DFT results

NbVMn2 (P4/mmm) by r²SCAN -> reflectance at 450 nm 49 %, reflectance at 550 nm 47 %, reflectance at 633 nm 48 %, reflectance at 650 nm 48 %
Zn2Ga3 (P-3m1) by r²SCAN -> reflectance at 450 nm 84 %, reflectance at 550 nm 86 %, reflectance at 633 nm 87 %, reflectance at 650 nm 87 %